Formula, Symmetry, Functional, Average volume per atom [A^3/atom]
InGa4PAs4, R3m, HSE, 23
Rb2LiTcO4, I-4, MACE-MPA-0 (machine-learned potential), 18